Calculated properties

[r²SCAN+rVV10] Fm-3m LiCl(100)/Fm-3m NaF(100) junction: work per unit area to separate the interface into two free surfaces = 0.272 J m⁻², shortest interfacial contact distance = 1.87 Å, interface dipole potential = 0.964 eV
[r²SCAN+rVV10] Fm-3m ZrC(100) on Fm-3m BaSe(100) (remark: this method failed a lab check: work of separation): work per unit area to separate the interface into two free surfaces = 0.658 J m⁻²
[r²SCAN+rVV10] P31c Ge3N4(10-10)/I-42d CuGaS2(101) junction: work per unit area to separate the interface into two free surfaces = 1.36 J m⁻², shortest interfacial contact distance = 1.87 Å, interface dipole potential = -0.537 eV
[r²SCAN+rVV10] P63/mmc Nb4AlC3(0001)/P63mc MgTe(11-20) junction (remark: this method failed a lab check: work of separation): work per unit area to separate the interface into two free surfaces = 1.77 J m⁻²
[r²SCAN+rVV10] Fm-3m NaCl(100) on P-3m1 La2O2S(01-11): work per unit area to separate the interface into two free surfaces = 0.634 J m⁻², shortest interfacial contact distance = 2.34 Å, interface dipole potential = -0.0372 eV
[r²SCAN+rVV10] I4/mmm In(101)/F-43m BP(111)A junction, lattice match 3 (remark: this method failed a lab check: work of separation): work per unit area to separate the interface into two free surfaces = 1.95 J m⁻²
[r²SCAN+rVV10] interface between Ni(001) and ZrN(001): reversible work per unit area to separate the interface into two free surfaces = 3.28 J m⁻², work of adhesion (lesser of the work of separation and twice the metal surface energy) = 3.28 J m⁻², θ_c = 82.7 °, interface spacing = 2.17 Å
[r²SCAN+rVV10] P-3m1 MgO2H2(0001)/R-3m NaScO2(0001) junction: work per unit area to separate the interface into two free surfaces = 1.12 J m⁻², shortest interfacial contact distance = 1.93 Å, interface dipole potential = 0.358 eV
[r²SCAN+rVV10] R-3c Al2O3(01-12)/P42/mnm TiO2(100) junction: work per unit area to separate the interface into two free surfaces = 1.61 J m⁻², shortest interfacial contact distance = 1.82 Å, interface dipole potential = -0.792 eV
[r²SCAN+rVV10] P63mc CdBr2(0001) [4H polytype]/P-3m1 La2O2S(0001) junction: work per unit area to separate the interface into two free surfaces = 0.330 J m⁻², shortest interfacial contact distance = 3.43 Å, interface dipole potential = -0.217 eV
[r²SCAN+rVV10] P-3m1 SnSe2(0001) on P21/c LaVO4(010): work per unit area to separate the interface into two free surfaces = 0.291 J m⁻², shortest interfacial contact distance = 2.88 Å, interface dipole potential = -0.0411 eV
[r²SCAN+rVV10] P-6m2 WC(10-10) on Fd-3m Ge(110), fit 4 (remark: this method failed a lab check: work of separation): work per unit area to separate the interface into two free surfaces = 2.55 J m⁻²